Computed values

crystal & space group & system & experimental value & method & remark & result \\
\hline
ZrPdSi & Pnma, #62 & neutral Si_{Pd}, 24-atom cell, from the pure elements & - & PBEsol & - & formation energy 1.5 eV \\
Hf2Zr3C2N3 & I4/mmm, #139 & - & - & PET-OMat-S (machine-learned potential) & - & formation energy -1.5 eV/atom \\
(001)-oriented MgSc3In surface & Cmcm, #63 & 9.3 Å film & - & r2SCAN & - & mean distance to the nearest neighbour 3.045 Å; distance between the film's outermost nuclei 7.319 Å; shortest distance between two atoms 3.004 Å \\
CaPb2SnTe4 & P2/m, #10 & neutral Sn_{Te} (next to 1 Ca, 3 Pb and 2 Sn), 32-atom cell, from the pure elements & - & PBEsol & doubtful & formation energy 2.0 eV \\
Pt3ZrTeSe7 & P3m1 & Br substituting for Se (site 7 of 7), 1 in 21 & - & r2SCAN+D3(BJ)+SOC & doubtful: it includes the strain energy of another functional's geometry & substitution energy 0.6 eV \\
(001)-oriented Fe2Ir surface & Cmcm, #63 & 10.1 Å film & - & r2SCAN & not the ground state & magnetic moment 2.0 μB/atom \\
TiW2Al9 & Fmmm & - & - & LDA & - & density of states within about 0.4 eV of the Fermi level 0.378 states/eV per atom; energy of mixing from TiAl3 and WAl3 in the I4/mmm structure -37.89 meV/atom \\
(11-20)-oriented KNaCd2Sb2 surface & P-3m1, #164 & 4.8 Å film & - & r2SCAN & - & electron affinity 2.7 eV \\
MgCu2SiS4 & Pmn21, #31 & Sr_{Mg}, 1 in 4 & - & SOGGA11 & - & substitution energy -0.9 eV \\
(100)-oriented SrPt2Zn4 surface & P42/mnm, #136 & 11.5 Å film & - & r2SCAN & - & density of states within about 0.2 eV of the Fermi level 0.316 states/eV per atom \\
D022 VPt3 & I4/mmm & - & VPt3 (phase not stated): ordered moment 1 μB (for V, 1.7 K, atomically ordered) & r2SCAN+rVV10 & - & density of states within about 0.4 eV of the Fermi level 0.848 states/eV per atom; spin polarisation near the Fermi level 35.84 %; largest spin moment on one atom 1.296 μB \\
FePtCu2 & I-4m2 & neutral Pt-on-Cu antisite (site 1 of 2), 32-atom cell, from the pure elements & - & PBEsol & - & formation energy -0.2 eV \\
Al8PAs5Sb2 & Pm & neutral Al interstitial, 48-atom cell & - & HSE06 & doubtful & net spin moment of the cell 0.250 μB; largest spin moment on one atom 0.008 μB \\
(001)-oriented Rb2SrSnTe4 surface & I-42m, #121 & 19.9 Å film & - & r2SCAN & - & surface energy 0.5 J/m2 \\
HgZn2Te3 & Cm, #8 & Se_{Te} (site 1 of 6), 1 in 18 & - & r2SCAN & - & lattice constant a 16.38 Å; lattice constant b 4.393 Å; lattice constant c 10.53 Å; mean distance from the doped site to its 4 nearest neighbours 2.609 Å; change in volume per atom -1.062 % \\
M-yttrium tantalate & C2/c, #15 & Ru_{Ta}, 1 in 4 & - & optPBE-vdW & doubtful: it includes the strain energy of another functional's geometry & substitution energy 7.9 eV \\
RuRh4Al5 & P4/mmm, #123 & Ag_{Ru}, 1 in 4 & - & r2SCAN+D3(BJ)-ATM & - & substitution energy 1.6 eV \\
Nb2CrFe3 & R-3m, #166 & neutral V_{Fe}, 24-atom cell, from the pure elements & - & PBEsol & doubtful: the cells may be in different spin or electronic states, so their differences needn't come from the stated change & formation energy 2.5 eV \\
kieserite-type H2NiSeO5 & - & neutral V_{H}, 36-atom cell & - & r2SCAN & - & onset of strong absorption (10 per μm) 4.044 eV; reflectance at 589 nm 9.993 %; refractive index at 589 nm 1.910; extinction coefficient at 589 nm 0.144; refractive index at 193 nm 1.710; extinction coefficient at 193 nm 0.575 \\
Cs2GeF2Cl4 & I4/mmm, #139 & Ga_{Ge}, 1 in 4 & - & r2SCAN & - & substitution energy 0.9 eV \\
La2Ag3Ni & Pmm2, #25 & - & - & r2SCAN & - & volume 23 Å³/atom \\
MnCo2Bi3S6 & C2/m, #12 & - & - & PBEsol+DMFT & - & largest lasting moment of a d shell in the paramagnet 2.502 μB; largest instantaneous moment of a d shell 2.839 μB \\
Ba2CaTaO6 & C2/m, #12 & neutral Ba_{i}, 30-atom cell, from the pure elements & - & HSE06 & doubtful: it includes the strain energy of another functional's geometry & formation energy -0.5 eV \\
Hf3ZrTiSe10 & - & sheet & - & PBEsol & doubtful: it relaxed to a cell whose proportions differ from the given one's by over 8% & electron affinity 5.3 eV \\